Simulation summary

bixbyite In2O3 in Ia-3, substitutional Cd on the In site, charge 0, spin 1/2, on the In site with 6 O at a mean 2.19 Å, about C2 symmetry, nucleus: In with 6 O at 2.13 to 2.20 Å, 4.14 Å from the atom with the most spin, mean of 2 alike; PBEsol on HSE06 geometries (remark: the isotropic part lacks core polarization); isotropic part of the ¹¹⁵In hyperfine interaction: -25.1 MHz; axial component of the ¹¹⁵In hyperfine tensor, (A∥ − a_iso)/2: -0.21 MHz